Simulation summary

dissociation of adsorbed HCHO into adsorbed CH2 and O on Cl-precovered Rh(111) (6.0 Cl atoms per nm²), lateral cell area: 1.01 nm² by optB88-vdW//rev-vdW-DF2 (remark: the same calculation in rev-vdW-DF2 missed its lab check on clean surfaces' barriers) => activation barrier from the adsorbed reactant 1.30 eV, reverse activation barrier from the separately adsorbed products 1.11 eV, energy of the transition state relative to the gas-phase reactant 0.58 eV, energy of the transition state less that on the clean surface, both relative to the gas 0.61 eV
elementary step Mo(C6H6)(CO)3(ads) → Mo(cyclo[CCHCHCHCHCH])(CO)3(ads) + H(ads) on Mo(110) precovered with 9.1 NH nm⁻², lateral cell area: 1.75 nm² by optB88-vdW//rev-vdW-DF2 (remark: the same calculation in rev-vdW-DF2 missed its lab check on clean surfaces' barriers; the layer rearranges into a lower form than its reference; the barrier may be too high, as the path starts above the reactants' lowest state; counts from the reactant's rearranged layer; the top may be too high, as its layer is in a higher form than the reactant's) => activation barrier from the adsorbed reactant 1.50 eV
reaction Ru(dmpd)2* → Ru(CH3C(CH)CHC(CH2)CH3)(dmpd)* + H* on Ru(10-15) precovered with 1.2 dmpd per nm², 1.69 nm² cell, dmpd: 2,4-dimethylpentadienyl by rev-vdW-DF2 (remark: this method missed its lab check on clean surfaces' barriers; an adsorbed state may be short-lived) => activation barrier from the adsorbed reactant 0.25 eV
dissociation of adsorbed N2H4 into 2 adsorbed NH2 on Ir(111) with 7.8 preadsorbed CO per nm², lateral cell area: 1.03 nm² by optB88-vdW//rev-vdW-DF2 (remark: the same calculation in rev-vdW-DF2 missed its lab check on clean surfaces' barriers; the layer rearranges into a higher form than its reference, and a lower one may exist; the saddle is mainly another motion than the bond's breaking) => activation barrier from the adsorbed reactant 0.58 eV, reverse activation barrier from the separately adsorbed products 1.37 eV, energy of the transition state less that on the clean surface, both relative to the gas 0.69 eV